Calculated properties

We ran transition-state theory on rev-vdW-DF2//r2SCAN+rVV10 on the etch step (*Si)SiH3 + HF(g) + H2O(g) → *SiH + H2O(g) + SiH3F(g) (HF breaking the last Si-Si back bond, with H2O as the proton's relay) on H-covered Si(111) with one adatom bound to each topmost Si (supercell cross-section 1.15 nm²) (remark: r2SCAN+rVV10 missed its lab check on barriers) and found that its common logarithm of the rate coefficient in s⁻¹ for crossing the barrier from the adsorbed state at 25 °C is -11.6, its common logarithm of the rate coefficient in s⁻¹ for crossing the barrier from the adsorbed state at 250 °C is -2.8 and its common logarithm of the rate coefficient in s⁻¹ for crossing the barrier from the adsorbed state at 600 °C is 1.8. We ran transition-state theory on rev-vdW-DF2//r2SCAN+rVV10 on the reaction O-MoCl4* + iPrOH → O-MoCl3(OiPr)* + HCl (co-reactant's ligand exchange; following O-H* + MoCl5 → O-MoCl4* + HCl; the grafted Mo is bonded to one O of the surface) on OH-terminated α-cristobalite SiO2(101), 4.9 single SiOH/nm² (periodic surface cell, 1.63 nm²) (remark: r2SCAN+rVV10 missed its lab check on barriers; the products lie above the transition state) and found that its log10 of the rate coefficient in s⁻¹ for crossing the barrier out of the adsorbed state at 100 °C is 3.9, its log10 of the rate coefficient in s⁻¹ for crossing the barrier out of the adsorbed state at 200 °C is 5.6, its log10 of the rate coefficient in s⁻¹ for crossing the barrier out of the adsorbed state at 300 °C is 6.8 and its log10 of the rate coefficient in s⁻¹ for crossing the barrier out of the adsorbed state at 400 °C is 7.6.